Simulation summary

WC run on NaCaClBr₂ [Cmcm] finished: theoretical band gap = 4.15 eV
DFT (PBEsol) run on Ta₂W₂Cu [C2/m] finished: theoretical band gap = 0.00 eV
revPBE0 run on BaHfP₂O₈ [P3̄m1], +1.5% biaxial strain in (0001), no Poisson relaxation finished: theoretical band gap = 6.85 eV
hybrid DFT (HSE06) run on ZnSnSeO6 [P312], on the lattice of CdSnSeO6 finished: theoretical band gap = 2.43 eV